Computed values

cubic MoBaO3 by HSE12s => near-Fermi-level density of states (DOS, window half-width ≈ 0.2 eV) 0.326 states/eV per atom
BiYRb2S4 (#10), at 4 GPa by PBEsol => softest optical mode frequency at q = 0 (negative if unstable) 57.29 cm⁻¹
CdMgSSe (P3m1) by r²SCAN+D3(BJ) (remark: without LO-TO splitting) => highest Γ-point phonon frequency 386 cm⁻¹
W3Te5S (Cm) by rev-vdW-DF2 (remark: doubtful: it includes the strain energy of another functional's geometry) => heat of formation -0.17 eV/atom
SrAuZn2Ga (Imm2) by PBEsol+D3(BJ) => near-Fermi-level density of states (DOS, window half-width ≈ 0.2 eV) 0.474 states/eV per atom
AuHf (#51) by r2SCAN => V/N 19.1 Å³ per atom
WCdN2 (#186) by BEEF-vdW => V/N 12.6 Å³ per atom
InNaS2 (#164) by evGW0@r²SCAN => computed band-gap energy 3.42 eV; vs observed: InNaS2 (R-3m): band gap 2.3 eV
LiYSSe (#35) by PBEsol => V/N 21.9 Å³ per atom
Cu3Nb (#139) by PBEsol => softest optical mode frequency at q = 0 (negative if unstable) 171.6 cm⁻¹
AlIn4AgSe8 (#111) by r2SCAN => lattice constant a 5.838 angstrom, length of lattice vector c 11.70 angstrom, density 5.106 g/cm3, mean NN distance 2.517 angstrom
GaCuSr (#194) by LDA => computed band-gap energy 0.00 eV